Calculated properties

- Cs3VTe4 in Cmc2_1, no. 36: r²SCAN+rVV10 lattice contribution to the thermal conductivity at 300 K, maximized over direction (Boltzmann equation, r2SCAN functional) 0.24 W m-1 K-1